DFT results

## Pt3SeS5 (Cm), sheet, 1 layer
HSE06+D3 results
remark: doubtful
ionization energy: 6.6 eV